DFT results

* a-InGaZnO4 obtained at a quenching rate of 3 K ps⁻¹, O atom (bonded to 1 In, 1 Ga and 1 Zn; 3.73 Å from the defect) at interstitial H (charge -1; as H on metal; nearest metals Zn at 1.6 Å, Ga at 2.0 Å, Zn at 2.2 Å, Zn at 2.8 Å and Ga at 2.9 Å): r²SCAN (remark: not checked against measurements; a learned potential made the glass; usually not the lowest form at this charge; without the cell's charged background, about 0.2 eV higher per unit of positive charge; with the core hole its sign may differ) initial-state O 1s core-level binding energy shift relative to the O average in the defect-free film -0.31 eV, initial-state contribution to the O 1s binding energy shift, referenced to the same atom with no defect present 0.04 eV